Relaxed structures from a DFT study of these cases:
- a Ge dangling bond (backed by two Ge and one Si) with added OH near the interface of SiO2 on relaxed Si0.25Ge0.75(001)
- a Ge dangling bond (backed by two Ge and one Si) near the interface of SiO2 on relaxed Si0.25Ge0.75(001)

They can include metastable forms and reference structures, such as a clean host or a free molecule. Learned potentials proposed many of the starting structures, and made any amorphous part.

A periodic cell (Ge70H4O73Si66, charge -1, net moment 1 μB), relaxed in r2SCAN:
213
Lattice="11.2212 0 0 0 11.2212 0 0.0683 0.5976 30.4881" pbc="T T T"
O 10.607 5.527 0.125
O 11.214 0.269 0.392
Ge 6.602 1.07 0.437
O 5.389 9.226 0.447
O 3.4 10.912 0.399
Ge 1.683 7.399 0.661
Si 1.016 1.47 0.823
Si 4.858 4.801 0.765
Si 6.719 6.379 0.779
Si 9.656 4.471 0.917
Si 10.1 10.384 0.878
Si 5.91 8.366 1.748
Si 2.784 0.319 1.816
Ge 5.806 2.916 1.903
Ge 2.964 5.774 1.935
Ge 8.343 0.26 1.999
Ge 0.072 8.635 2.036
Ge 11.079 3.009 2.123
Ge 8.345 5.727 2.364
Ge 4.245 1.598 3.269
Ge 4.334 7.261 3.327
Ge 7.106 9.847 3.307
Ge 1.48 4.368 3.369
Ge 1.582 10.028 3.355
Ge 9.744 1.564 3.541
Ge 9.855 7.253 3.491
Ge 7.013 4.2 3.629
Ge 5.617 11.3 4.671
Ge 0.062 0.139 4.795
Si 2.869 2.952 4.751
Ge 0.055 5.764 4.805
Ge 5.601 5.757 4.841
Si 2.936 8.625 4.766
Si 8.468 8.612 4.858
Si 8.469 2.94 4.995
Ge 1.495 7.216 6.139
Ge 7.019 1.48 6.186
Ge 1.474 1.584 6.165
Si 4.192 4.343 6.175
Si 9.88 4.369 6.229
Ge 7.073 7.178 6.194
Si 4.262 9.979 6.164
Si 9.868 9.972 6.193
Ge 5.611 2.949 7.556
Ge 0.055 2.975 7.588
Ge 2.839 5.756 7.571
Ge 8.479 5.761 7.599
Ge 0.043 8.585 7.574
Ge 5.641 8.603 7.57
Ge 8.474 11.341 7.594
Ge 2.878 11.367 7.567
Ge 4.227 1.576 9.026
Ge 9.855 1.57 9.004
Ge 7.063 4.326 8.993
Ge 1.453 4.358 9.023
Ge 4.232 7.19 8.987
Ge 9.847 7.193 9.024
Ge 1.472 9.965 9.011
Ge 7.064 9.957 9.021
Si 2.86 2.991 10.411
Si 8.481 2.965 10.393
Ge 5.622 5.746 10.383
Ge 11.226 5.735 10.419
Si 2.866 8.575 10.405
Si 8.446 8.586 10.408
Ge 0.037 11.367 10.422
Ge 5.651 11.378 10.424
Ge 1.472 1.607 11.804
Ge 7.095 1.599 11.803
Si 9.826 4.326 11.79
Si 4.223 4.366 11.778
Ge 1.457 7.152 11.77
Ge 7.038 7.176 11.776
Si 4.246 9.959 11.766
Si 9.818 9.959 11.752
Ge 11.187 8.54 13.098
Ge 11.247 3.003 13.224
Ge 5.664 3.053 13.169
Ge 2.83 5.711 13.21
Ge 8.428 5.722 13.156
Ge 5.594 8.568 13.193
Ge 2.91 11.38 13.159
Ge 8.494 11.365 13.192
Ge 1.392 9.956 14.428
Ge 4.343 1.605 14.582
Ge 9.846 1.6 14.644
Ge 9.84 7.09 14.563
Ge 4.137 7.189 14.634
Ge 7.092 9.92 14.58
Ge 1.448 4.341 14.732
Ge 6.999 4.459 14.691
Si 8.513 8.532 15.937
Si 2.664 8.594 15.926
Si 2.881 2.867 16.046
Si 8.428 3.017 15.993
Ge 0.084 11.345 15.963
Ge 5.76 11.362 15.999
Ge 11.246 5.82 16.145
Ge 5.555 5.921 16.137
Ge 3.773 10.369 17.034
Si 2.042 0.855 17.129
Si 10.311 9.515 17.128
Si 7.209 1.548 17.34
Si 0.839 7.839 17.271
Si 4.25 4.305 17.377
Si 7.043 7.398 17.408
Ge 9.896 4.214 17.492
H 10.907 3.173 17.997
O 8.4 0.905 18.311
O 7.72 6.29 18.38
O 6.464 8.565 18.432
Si 5.544 2.683 18.524
O 3.269 5.078 18.497
H 3.968 10.023 18.506
O 9.895 9.953 18.669
O 1.866 0.793 18.792
O 1.041 7.716 18.925
O 4.365 1.633 18.992
Si 8.873 5.531 19.212
Si 8.994 11.083 19.396
Si 2.923 1.594 19.723
O 0.862 5.227 19.659
O 9.933 6.652 19.742
O 2.244 3.041 19.847
Si 2.351 4.624 19.753
O 6.255 3.203 19.886
Si 6.63 9.151 19.935
Si 0.31 6.721 19.974
O 7.698 10.356 20.053
O 9.935 0.622 20.499
O 8.151 4.883 20.52
O 5.193 9.69 20.491
Si 6.7 4.308 20.956
O 5.546 5.444 20.986
O 7.104 7.966 20.952
O 3.19 1.007 21.189
O 2.953 5.118 21.157
O 3.92 7.515 21.252
O 0.621 7.158 21.493
Si 4.194 5.98 21.68
Si 4.4 8.984 21.726
Si 10.549 11.478 21.966
O 3.124 9.838 22.208
O 10.055 9.964 22.202
O 0.943 11.465 22.166
O 6.831 3.547 22.357
Si 2.548 11.353 22.375
Si 6.915 7.935 22.564
O 5.525 8.736 22.896
O 9.927 1.254 23.071
O 6.887 6.421 23.114
Si 0.469 6.89 23.077
O 4.218 5.818 23.288
O 8.149 8.604 23.302
O 10.96 5.481 23.382
Si 9.637 9.126 23.505
O 3.066 0.663 23.812
O 1.907 6.933 23.787
O 10.759 8.013 23.756
Si 6.533 3.072 23.861
O 5.138 2.277 23.963
O 7.672 2.012 24.274
Si 9.278 1.96 24.374
O 9.833 3.452 24.45
Si 3.189 6.242 24.47
Si 7.148 5.909 24.638
Si 10.114 5.005 24.681
Si 4.1 1.393 24.83
O 6.54 4.41 24.788
O 8.744 5.843 24.849
O 9.51 10.039 24.797
O 2.801 4.923 25.297
O 3.879 7.321 25.44
O 6.487 6.99 25.647
O 9.646 1.192 25.748
O 3.246 2.396 25.752
O 4.882 11.589 25.826
O 10.98 5.218 26.02
O 0.507 10.827 25.973
Si 10.107 10.888 25.994
Si 3.244 3.857 26.425
Si 5.157 7.572 26.401
O 5.181 9.155 26.723
O 2.858 10.552 27.028
O 4.665 4.231 27.083
Si 4.488 10.586 27.052
Si 1.379 11.095 27.309
O 9.594 10.243 27.379
O 2.192 3.846 27.621
Si 10.752 5.145 27.619
O 1.23 1.42 27.703
O 5.023 6.741 27.777
O 9.255 5.666 27.96
O 10.938 3.612 28.153
Si 5.262 5.198 28.235
O 6.833 4.821 28.314
O 0.636 6.119 28.305
Si 1.154 2.883 28.374
O 0.733 10.218 28.526
O 4.902 11.088 28.553
Si 10.382 9.749 28.707
O 10.438 8.164 28.929
Si 8.094 5.481 29.077
H 2.549 9.464 29.11
O 3.401 9.23 29.5
Si 0.253 7.072 29.577
O 4.561 5.007 29.674
O 7.55 6.869 29.764
H 7.632 2.392 29.936
O 1.567 2.788 29.92
O 9.602 10.41 29.938
Si 4.346 10.488 29.991
O 8.695 4.516 30.241

A periodic cell (Ge70H4O73Si66), relaxed in r2SCAN:
213
Lattice="11.2212 0 0 0 11.2212 0 0.0683 0.5976 30.4881" pbc="T T T"
O 10.556 5.567 0.085
H 3.667 8.491 0.095
O 11.15 0.322 0.344
Ge 1.661 7.344 0.44
O 3.614 11.204 0.439
Ge 6.71 1.175 0.494
O 5.346 9.322 0.499
Si 4.805 4.814 0.71
Si 6.686 6.385 0.713
Si 0.977 1.496 0.807
Si 10.104 10.369 0.814
Si 9.631 4.496 0.888
Si 5.918 8.379 1.732
Si 2.779 0.404 1.816
Ge 5.695 2.935 1.92
Ge 2.917 5.789 1.877
Ge 0.129 8.643 1.935
Ge 8.369 0.185 2.026
Ge 11.056 3.044 2.104
Ge 8.317 5.763 2.32
Ge 4.192 1.616 3.33
Ge 1.463 4.4 3.344
Ge 4.313 7.262 3.276
Ge 7.072 9.831 3.329
Ge 1.605 10.028 3.295
Ge 9.883 7.282 3.409
Ge 9.726 1.597 3.515
Ge 7.028 4.195 3.583
Ge 0.057 0.133 4.735
Si 2.929 8.625 4.736
Ge 5.599 11.311 4.688
Si 2.842 3.006 4.763
Ge 5.58 5.742 4.787
Ge 0.039 5.79 4.775
Si 8.497 8.611 4.824
Si 8.45 2.941 4.985
Ge 1.45 1.59 6.132
Ge 1.487 7.226 6.118
Ge 7.074 7.168 6.138
Ge 7.01 1.49 6.188
Si 4.186 4.366 6.176
Si 9.871 4.382 6.2
Si 4.243 9.972 6.152
Si 9.873 9.982 6.166
Ge 2.858 0.154 7.544
Ge 5.646 8.592 7.536
Ge 0.041 2.982 7.565
Ge 5.599 2.96 7.552
Ge 2.83 5.776 7.562
Ge 8.468 5.764 7.575
Ge 0.042 8.595 7.556
Ge 8.477 11.345 7.576
Ge 4.215 1.577 9.01
Ge 9.852 1.575 8.99
Ge 7.06 4.332 8.982
Ge 1.448 4.36 9.002
Ge 4.235 7.196 8.974
Ge 9.842 7.196 9
Ge 1.464 9.972 8.999
Ge 7.065 9.951 8.995
Si 2.853 2.993 10.397
Si 8.478 2.967 10.38
Ge 11.222 5.737 10.4
Ge 5.619 5.75 10.374
Si 2.866 8.583 10.39
Si 8.444 8.586 10.39
Ge 0.033 11.373 10.412
Ge 5.648 11.374 10.401
Si 9.815 9.959 11.739
Ge 1.471 1.609 11.795
Ge 7.092 1.596 11.787
Si 9.827 4.325 11.776
Si 4.22 4.365 11.766
Ge 1.459 7.153 11.754
Ge 7.038 7.178 11.765
Si 4.247 9.96 11.755
Ge 8.428 5.72 13.141
Ge 11.188 8.54 13.086
Ge 2.913 11.383 13.149
Ge 11.248 3.004 13.216
Ge 5.663 3.05 13.158
Ge 2.832 5.712 13.202
Ge 5.595 8.567 13.185
Ge 8.492 11.362 13.182
Ge 1.397 9.955 14.416
Ge 9.841 7.082 14.55
Ge 4.346 1.604 14.577
Ge 9.848 1.598 14.635
Ge 4.146 7.182 14.632
Ge 7.091 9.915 14.575
Ge 1.453 4.337 14.727
Ge 7.004 4.457 14.681
Si 8.513 8.52 15.927
Si 2.669 8.591 15.914
Si 2.889 2.867 16.046
Si 8.433 3.018 15.985
Ge 0.089 11.342 15.953
Ge 5.762 11.362 15.994
Ge 11.246 5.812 16.135
Ge 5.569 5.915 16.141
Ge 3.777 10.364 17.028
Si 2.047 0.854 17.127
Si 10.314 9.503 17.104
Si 7.22 1.546 17.335
Si 0.842 7.831 17.254
Si 4.271 4.293 17.385
Si 7.063 7.384 17.427
Ge 9.906 4.205 17.492
H 10.926 3.16 17.971
O 8.43 0.893 18.272
O 7.741 6.27 18.393
Si 5.558 2.664 18.544
O 3.304 5.079 18.504
O 6.494 8.547 18.456
H 3.98 10.008 18.497
O 9.89 9.923 18.644
O 1.871 0.797 18.788
O 1.035 7.71 18.904
O 4.374 1.609 18.988
Si 8.888 5.506 19.233
Si 9.014 11.074 19.368
Si 2.933 1.586 19.725
O 0.897 5.226 19.659
O 2.275 3.042 19.845
Si 2.385 4.625 19.764
O 9.951 6.619 19.769
O 6.25 3.174 19.918
Si 0.332 6.714 19.972
Si 6.657 9.158 19.951
O 7.708 10.38 20.037
O 9.982 0.606 20.449
O 8.165 4.839 20.532
O 5.212 9.69 20.492
Si 6.717 4.27 20.991
O 5.584 5.425 21.028
O 7.152 8.005 20.997
O 3.186 1 21.193
O 2.988 5.115 21.169
O 3.968 7.506 21.263
O 0.671 7.171 21.479
Si 4.228 5.974 21.703
Si 4.42 8.987 21.731
Si 10.559 11.454 21.928
O 10.051 9.939 22.148
O 3.126 9.823 22.193
O 0.947 11.446 22.187
O 6.839 3.507 22.395
Si 2.556 11.337 22.38
Si 6.937 7.983 22.607
O 5.537 8.774 22.915
O 9.889 1.227 23.004
Si 0.51 6.911 23.063
O 6.895 6.466 23.15
O 4.235 5.827 23.314
O 11.021 5.493 23.367
O 8.15 8.666 23.38
Si 9.667 9.145 23.491
O 10.764 8.007 23.728
O 3.099 0.629 23.817
O 1.939 6.99 23.797
Si 6.558 3.052 23.914
O 5.168 2.252 24.063
O 7.693 1.985 24.338
Si 9.306 1.953 24.322
O 9.802 3.466 24.284
Si 3.214 6.291 24.486
Si 10.122 4.99 24.614
Si 7.175 5.925 24.658
O 6.58 4.418 24.809
O 8.778 5.861 24.83
O 9.671 10.097 24.76
Si 4.081 1.372 24.876
O 2.795 4.987 25.327
O 3.927 7.37 25.449
O 9.809 1.246 25.692
O 3.172 2.41 25.709
O 6.524 6.993 25.702
O 4.79 11.581 25.942
O 10.96 5.081 25.985
Si 10.222 10.933 25.987
O 0.613 10.802 26.105
Si 3.203 3.859 26.4
Si 5.187 7.587 26.441
O 5.221 9.153 26.867
O 4.64 4.175 27.067
Si 4.515 10.583 27.21
O 9.568 10.32 27.338
O 2.908 10.459 27.327
Si 1.424 11.025 27.498
O 2.161 3.849 27.61
Si 10.707 5.045 27.571
O 1.32 1.371 27.84
O 5.015 6.698 27.784
O 9.205 5.557 27.922
O 10.924 3.54 28.165
Si 5.226 5.148 28.21
O 0.548 6.085 28.23
O 6.785 4.733 28.343
Si 1.17 2.866 28.397
O 0.628 10.206 28.648
Si 10.286 9.755 28.673
O 5.05 11.162 28.651
O 10.303 8.152 28.836
Si 8.059 5.416 29.052
Si 0.141 7.07 29.451
O 4.506 4.958 29.648
H 7.474 2.317 29.741
O 7.535 6.824 29.717
O 9.497 10.392 29.927
O 1.57 2.865 29.956
O 2.921 8.965 30.081
O 8.664 4.473 30.246
Si 5.118 11.369 30.28

A periodic cell (Ge70H4O73Si66), relaxed in r2SCAN:
213
Lattice="11.2212 0 0 0 11.2212 0 0.0683 0.5976 30.4881" pbc="T T T"
O 10.693 5.598 0.173
O 11.22 0.288 0.358
Ge 6.629 1.052 0.411
O 3.393 11.08 0.458
Ge 1.671 7.36 0.585
O 5.064 9.068 0.571
Si 4.918 4.793 0.738
Si 6.752 6.402 0.745
Si 0.986 1.515 0.816
Si 9.685 4.529 0.915
Si 10.11 10.411 0.871
Si 5.896 8.336 1.793
Si 2.752 0.438 1.891
Ge 5.844 2.91 1.89
Ge 3.064 5.806 1.925
Ge 8.367 0.285 2
Ge 0.134 8.702 2.024
Ge 11.07 3.051 2.117
Ge 8.364 5.774 2.348
Ge 4.272 1.658 3.299
Ge 1.49 4.419 3.336
Ge 7.112 9.876 3.289
Ge 4.384 7.257 3.39
Ge 1.627 10.068 3.38
Ge 9.766 1.584 3.546
Ge 9.908 7.281 3.461
Ge 7.051 4.215 3.608
Ge 5.635 0.106 4.675
Si 2.894 3.017 4.748
Ge 0.082 0.163 4.805
Ge 0.082 5.797 4.802
Si 2.968 8.645 4.785
Si 8.502 8.644 4.826
Ge 5.643 5.74 4.867
Si 8.493 2.961 4.994
Ge 1.519 7.239 6.148
Ge 7.041 1.503 6.187
Ge 1.501 1.622 6.155
Si 4.214 4.365 6.201
Si 9.905 4.39 6.224
Ge 7.119 7.197 6.178
Si 4.293 10.005 6.173
Si 9.885 9.993 6.191
Ge 2.9 0.176 7.564
Ge 0.077 2.997 7.587
Ge 5.629 2.958 7.567
Ge 2.86 5.781 7.584
Ge 8.507 5.779 7.598
Ge 0.06 8.605 7.575
Ge 5.679 8.618 7.563
Ge 8.494 11.361 7.594
Ge 4.248 1.588 9.036
Ge 9.878 1.587 9.002
Ge 7.085 4.342 8.991
Ge 1.474 4.373 9.026
Ge 4.263 7.21 8.986
Ge 9.87 7.207 9.027
Ge 1.49 9.988 9.004
Ge 7.09 9.972 9.022
Si 2.877 3.003 10.414
Si 8.499 2.977 10.39
Ge 0.023 5.747 10.422
Ge 5.642 5.758 10.383
Si 2.887 8.594 10.396
Si 8.466 8.597 10.409
Ge 0.055 11.382 10.422
Ge 5.671 11.385 10.427
Ge 1.489 1.617 11.806
Ge 7.115 1.608 11.803
Si 9.842 4.334 11.789
Si 4.241 4.376 11.778
Ge 1.479 7.165 11.765
Ge 7.057 7.184 11.776
Si 4.263 9.967 11.765
Si 9.838 9.969 11.752
Ge 11.206 8.546 13.097
Ge 0.037 3.009 13.223
Ge 5.679 3.057 13.167
Ge 2.843 5.718 13.209
Ge 8.441 5.725 13.156
Ge 5.608 8.57 13.19
Ge 2.925 11.386 13.157
Ge 8.511 11.37 13.194
Ge 1.409 9.962 14.428
Ge 4.358 1.607 14.578
Ge 9.861 1.605 14.648
Ge 9.857 7.089 14.559
Ge 4.151 7.192 14.633
Ge 7.107 9.916 14.575
Ge 1.458 4.343 14.732
Ge 7.013 4.459 14.692
Si 8.523 8.523 15.932
Si 2.678 8.595 15.923
Si 2.888 2.861 16.04
Si 8.437 3.016 15.998
Ge 0.097 11.345 15.964
Ge 5.771 11.355 15.988
Ge 11.253 5.815 16.148
Ge 5.561 5.914 16.135
Ge 3.789 10.367 17.032
Si 2.057 0.849 17.135
Si 10.319 9.511 17.117
Si 7.211 1.538 17.332
Si 0.849 7.838 17.263
Si 4.248 4.297 17.372
Si 7.052 7.383 17.406
Ge 9.9 4.212 17.504
H 10.914 3.169 18
O 8.398 0.895 18.308
O 7.714 6.271 18.384
O 6.474 8.556 18.422
Si 5.548 2.678 18.513
O 3.257 5.064 18.486
H 3.992 10.021 18.502
O 9.901 9.945 18.657
O 1.885 0.778 18.798
O 1.043 7.718 18.916
O 4.372 1.646 19.027
Si 8.871 5.528 19.229
Si 8.997 11.07 19.388
Si 2.922 1.594 19.739
Si 2.334 4.615 19.741
O 0.85 5.232 19.652
O 9.928 6.661 19.739
O 2.22 3.032 19.842
O 6.31 3.212 19.839
Si 6.639 9.136 19.926
Si 0.306 6.728 19.965
O 7.707 10.339 20.05
O 9.944 0.6 20.494
O 5.203 9.675 20.483
O 8.155 4.894 20.552
Si 6.695 4.304 20.942
O 7.108 7.944 20.94
O 5.533 5.432 20.951
O 2.938 5.108 21.145
O 3.176 1.018 21.215
O 3.916 7.501 21.238
O 0.614 7.176 21.483
Si 4.186 5.964 21.655
Si 4.407 8.966 21.713
Si 10.551 11.447 21.959
O 3.135 9.822 22.196
O 10.029 9.944 22.207
O 0.942 11.417 22.172
O 6.75 3.518 22.337
Si 2.547 11.327 22.38
Si 6.912 7.899 22.548
O 5.529 8.71 22.887
O 9.942 1.226 23.068
O 6.864 6.382 23.096
Si 0.458 6.89 23.061
O 10.93 5.484 23.34
O 4.214 5.791 23.265
O 8.152 8.537 23.302
Si 9.622 9.102 23.508
O 3.057 0.602 23.84
Si 6.503 3.034 23.845
O 1.894 6.897 23.776
O 10.771 8.016 23.772
O 5.134 2.205 24.015
O 7.663 1.986 24.22
Si 9.264 1.946 24.34
O 9.823 3.436 24.411
Si 3.181 6.208 24.441
Si 10.098 4.989 24.636
Si 7.132 5.869 24.615
O 6.525 4.371 24.776
O 8.726 5.814 24.835
O 9.451 10.013 24.803
Si 4.072 1.342 24.867
O 2.813 4.893 25.284
O 3.865 7.287 25.419
O 6.475 6.942 25.642
O 9.594 1.194 25.738
O 3.209 2.365 25.756
O 4.797 11.551 25.934
O 10.978 5.189 25.973
O 0.432 10.823 25.975
Si 10.032 10.889 25.985
Si 3.242 3.83 26.413
Si 5.14 7.515 26.379
O 5.147 9.094 26.731
O 2.752 10.393 27.002
O 4.669 4.177 27.083
Si 4.374 10.47 27.074
Si 1.327 11.064 27.288
O 9.525 10.269 27.389
O 2.189 3.841 27.612
Si 10.739 5.102 27.562
O 1.278 1.385 27.715
O 4.994 6.697 27.766
O 9.254 5.649 27.917
O 10.935 3.575 28.109
Si 5.259 5.158 28.224
O 6.835 4.808 28.326
O 0.61 6.09 28.265
Si 1.161 2.865 28.356
O 0.67 10.218 28.537
Si 10.309 9.75 28.699
O 4.635 10.823 28.657
O 10.391 8.155 28.877
Si 8.105 5.492 29.049
H 2.077 9.675 29.386
Si 0.222 7.073 29.491
O 4.563 4.982 29.67
O 7.578 6.893 29.727
H 7.656 2.411 29.932
O 1.559 2.806 29.909
O 2.815 9.334 29.948
O 9.574 10.387 29.965
Si 4.107 10.453 30.15
O 8.759 4.565 30.218

A periodic cell (Ge70H4O73Si66, charge -1, net moment 1 μB), relaxed in r2SCAN:
213
Lattice="11.2212 0 0 0 11.2212 0 0.0683 0.5976 30.4881" pbc="T T T"
O 10.611 5.54 0.119
O 11.158 0.283 0.375
Ge 6.571 1.113 0.431
O 3.332 10.677 0.394
O 5.562 9.337 0.49
Ge 1.664 7.475 0.596
Si 1.015 1.435 0.803
Si 4.832 4.833 0.78
Si 6.721 6.386 0.793
Si 9.668 4.47 0.904
Si 10.05 10.398 0.875
Si 2.77 0.228 1.771
Si 5.964 8.39 1.78
Ge 5.779 2.942 1.907
Ge 2.929 5.835 1.907
Ge 8.307 0.286 2.001
Ge 0.04 8.652 2.021
Ge 11.099 3.002 2.108
Ge 8.351 5.711 2.365
Ge 4.221 1.567 3.224
Ge 1.48 4.388 3.349
Ge 4.324 7.292 3.311
Ge 7.123 9.863 3.343
Ge 1.55 10.022 3.359
Ge 9.733 1.582 3.529
Ge 9.848 7.254 3.485
Ge 6.995 4.209 3.634
Si 2.862 2.948 4.719
Ge 5.6 11.306 4.669
Ge 0.042 0.15 4.79
Ge 0.048 5.766 4.798
Ge 5.585 5.776 4.831
Si 2.92 8.632 4.765
Si 8.477 8.615 4.872
Si 8.457 2.948 4.992
Ge 1.486 7.217 6.136
Ge 7.007 1.486 6.181
Ge 1.462 1.597 6.15
Si 4.182 4.342 6.155
Si 9.868 4.378 6.225
Ge 7.06 7.188 6.192
Si 4.245 9.989 6.163
Si 9.867 9.979 6.201
Ge 5.601 2.958 7.549
Ge 2.862 0.158 7.561
Ge 0.043 2.982 7.582
Ge 2.829 5.752 7.561
Ge 8.466 5.768 7.596
Ge 0.041 8.59 7.577
Ge 5.627 8.612 7.567
Ge 8.46 11.345 7.591
Ge 4.215 1.585 9.02
Ge 9.844 1.576 8.999
Ge 7.052 4.331 8.99
Ge 1.441 4.362 9.018
Ge 4.22 7.191 8.98
Ge 9.835 7.199 9.021
Ge 1.464 9.973 9.01
Ge 7.051 9.963 9.02
Si 2.848 2.997 10.408
Si 8.47 2.97 10.39
Ge 11.214 5.74 10.416
Ge 5.61 5.751 10.38
Si 2.856 8.579 10.401
Si 8.433 8.591 10.406
Ge 0.024 11.372 10.419
Ge 5.638 11.385 10.421
Ge 1.46 1.611 11.801
Ge 7.082 1.604 11.801
Si 9.814 4.33 11.787
Si 4.21 4.371 11.776
Ge 1.444 7.158 11.767
Ge 7.025 7.18 11.774
Si 4.235 9.963 11.763
Si 9.805 9.964 11.751
Ge 11.174 8.544 13.097
Ge 11.234 3.007 13.222
Ge 5.651 3.057 13.168
Ge 2.817 5.716 13.208
Ge 8.415 5.725 13.155
Ge 5.582 8.572 13.192
Ge 2.897 11.383 13.156
Ge 8.48 11.369 13.191
Ge 1.379 9.96 14.427
Ge 4.33 1.608 14.58
Ge 9.833 1.604 14.643
Ge 9.825 7.094 14.562
Ge 4.124 7.193 14.633
Ge 7.079 9.923 14.58
Ge 1.435 4.344 14.73
Ge 6.986 4.462 14.691
Si 8.498 8.534 15.939
Si 2.652 8.598 15.925
Si 2.867 2.87 16.045
Si 8.414 3.019 15.993
Ge 0.071 11.348 15.963
Ge 5.746 11.365 15.998
Ge 11.232 5.822 16.144
Ge 5.541 5.925 16.137
Ge 3.76 10.373 17.035
Si 2.029 0.859 17.13
Si 10.298 9.517 17.125
Si 7.194 1.55 17.34
Si 0.826 7.842 17.269
Si 4.236 4.307 17.377
Si 7.029 7.398 17.413
Ge 9.884 4.215 17.491
H 10.896 3.175 17.996
O 8.383 0.904 18.312
O 7.703 6.285 18.381
O 6.452 8.56 18.444
Si 5.53 2.686 18.526
O 3.254 5.08 18.497
H 3.957 10.026 18.507
O 9.882 9.953 18.667
O 1.853 0.798 18.794
O 1.026 7.719 18.923
O 4.351 1.637 18.998
Si 8.86 5.53 19.213
Si 8.981 11.082 19.395
Si 2.908 1.598 19.727
O 0.848 5.233 19.663
O 9.918 6.655 19.739
Si 2.337 4.628 19.754
O 2.23 3.045 19.852
O 6.243 3.206 19.887
Si 6.62 9.149 19.945
Si 0.294 6.726 19.972
O 7.688 10.354 20.056
O 9.924 0.622 20.496
O 8.14 4.884 20.524
O 5.184 9.692 20.501
Si 6.691 4.305 20.961
O 5.537 5.441 21
O 7.093 7.968 20.969
O 3.171 1.01 21.194
O 2.94 5.125 21.157
O 3.914 7.518 21.263
O 0.6 7.17 21.491
Si 4.183 5.98 21.687
Si 4.391 8.988 21.737
Si 10.534 11.475 21.964
O 3.117 9.844 22.221
O 10.024 9.966 22.202
O 0.927 11.452 22.166
O 6.828 3.537 22.359
Si 2.532 11.357 22.381
Si 6.901 7.938 22.58
O 5.512 8.742 22.911
O 9.92 1.257 23.067
O 6.86 6.425 23.134
Si 0.451 6.904 23.075
O 4.198 5.815 23.295
O 8.133 8.601 23.325
O 10.945 5.494 23.382
Si 9.619 9.136 23.514
O 3.038 0.677 23.82
O 1.894 6.954 23.778
O 10.744 8.025 23.761
Si 6.529 3.055 23.861
O 5.138 2.251 23.958
O 7.671 2.001 24.281
Si 9.278 1.958 24.375
O 9.821 3.457 24.435
Si 3.16 6.245 24.466
Si 7.13 5.894 24.648
Si 10.1 5.007 24.678
Si 4.083 1.398 24.835
O 6.527 4.393 24.789
O 9.498 10.056 24.8
O 8.726 5.839 24.853
O 2.746 4.933 25.29
O 3.859 7.306 25.452
O 9.663 1.201 25.75
O 6.463 6.956 25.681
O 3.258 2.427 25.752
O 4.839 11.59 25.844
O 10.966 5.213 26.017
O 0.489 10.79 26.021
Si 10.094 10.889 26.013
Si 3.221 3.886 26.421
Si 5.137 7.577 26.399
O 5.159 9.159 26.714
O 4.635 4.319 27.065
O 2.831 10.524 27.077
Si 4.45 10.582 27.067
O 9.53 10.256 27.385
Si 1.353 11.066 27.369
O 2.185 3.852 27.629
Si 10.739 5.147 27.616
O 1.235 1.417 27.691
O 4.989 6.811 27.827
O 9.237 5.664 27.951
O 10.935 3.617 28.156
Si 5.237 5.24 28.249
O 6.805 4.861 28.314
O 0.613 6.141 28.29
Si 1.148 2.874 28.367
O 0.647 10.257 28.582
O 4.904 11.048 28.569
Si 10.314 9.763 28.719
O 10.378 8.17 28.919
Si 8.082 5.499 29.076
H 4.159 8.301 29.144
O 3.637 9.017 29.531
Si 0.223 7.102 29.555
O 4.534 5.043 29.682
O 7.541 6.886 29.769
H 7.625 2.413 29.938
O 1.567 2.77 29.912
Si 4.431 10.386 30.006
O 9.521 10.402 29.958
O 8.689 4.53 30.233
